First-principles data

Task: estimate the r²SCAN result for interstitial B at the (211) twin boundary in C11b WSi2 (one solute atom per 0.85 nm²) (remark: not checked against measurements).
Answer: lowest segregation energy relative to an interstitial site in bulk WSi<sub>2</sub> (negative = favored) -2.11 eV